Simulation summary

KY3Ag2Se6 (C2/m, monoclinic) was studied in r2SCAN+rVV10, where its formation energy equals -1.58 eV atom⁻¹.
CaPd2Bi2 (P21/m, monoclinic) was studied in DFT-r2SCAN, where its formation energy equals -0.55 eV atom⁻¹.
Within DFT-r2SCAN, Ba3Ga2N4 (C2/c, monoclinic) is found to have a formation energy of -0.65 eV atom⁻¹.
Zr4CuInN2 (P-6m2, hexagonal) was studied in DFT-r2SCAN, where its formation energy equals -1.07 eV atom⁻¹.
Sr3Ga8Al3 (Immm, orthorhombic) was studied in DFT-r2SCAN, where its formation energy equals -0.37 eV atom⁻¹.
Within r2SCAN+rVV10, Ba4ZrAs4 (P42/nmc) is found to have a formation energy of -1.36 eV atom⁻¹.
NaLi2TlBr6 (R3) was studied in r2SCAN+rVV10, where its formation energy equals -1.27 eV atom⁻¹.
Ti5Pd6Sn (Immm, orthorhombic) was studied in DFT-r2SCAN, where its formation energy equals -0.56 eV atom⁻¹.
Rh4PdPt2 (R-3m, rhombohedral) was studied in DFT-r2SCAN, where its formation energy equals 0.02 eV atom⁻¹.
Within DFT-r2SCAN, CaCo2Si2N (I4/mmm, tetragonal) is found to have a formation energy of -0.73 eV atom⁻¹.
HfPtCu (Cmcm, orthorhombic) was studied in DFT-r2SCAN, where its formation energy equals -0.82 eV atom⁻¹.
Within DFT-r2SCAN, SrYAl6 (Pmm2, orthorhombic) is found to have a formation energy of -0.28 eV atom⁻¹.